Simulation summary

DD-PBE0 on HSE06 geometries predicts that a hydrogen interstitial adjacent to an aluminum vacancy defect in wurtzite aluminium nitride in P6₃mc (charge +1, spin 3/2, about Cs symmetry, nucleus: Al with 4 N at 1.87 to 1.89 Å, 1.89 Å from the atom with the most spin, mean of 2 alike) (remark: a state with opposed spins is lower; the ground state is unsure; the isotropic part lacks core polarization) has an isotropic component of the aluminum-27 hyperfine interaction of -9.59 MHz and a ²⁷Al anisotropic hyperfine constant b (A∥ = a + 2b) of 0.30 MHz.
r2SCAN on HSE06 geometries gives iron replacing aluminum in alpha-aluminum(III) oxide in R-3c (charge 0, spin 5/2, about C3 symmetry, nucleus: Al with 6 O at 1.84 to 1.97 Å, 3.22 Å from the atom with the most spin, mean of 3 alike) (remark: the isotropic part lacks core polarization) an isotropic component of the aluminum-27 hyperfine interaction of 0.98 MHz and a ²⁷Al anisotropic hyperfine constant b (A∥ = a + 2b) of 0.64 MHz.